DFT results

[DFT (r2SCAN)] Zr2Co12P7 [P-6]: maximum local magnetic moment = 1.26 μ_B, spontaneous magnetization = 0.36 T, abs((N_↑ − N_↓)/(N_↑ + N_↓)) at E_F = 31 %, E(lowest non-FM order) − E(FM) = 29 meV per magnetic atom
[r²SCAN+rVV10] Li2Ga7 [Cm]: total magnetic moment per atom = 0.00 μB per atom
[DFT (r2SCAN)] Zr6CoSb2 [P-62m]: V/N = 21.2 Å³ per atom
[r²SCAN+rVV10] scheelite-type potassium perrhenate(001) surface (remark: about 1.2 eV less on a face of like energy): depth of the conduction band minimum below the vacuum level in semilocal DFT = 3.50 eV, ionisation energy I at the semilocal level = 8.01 eV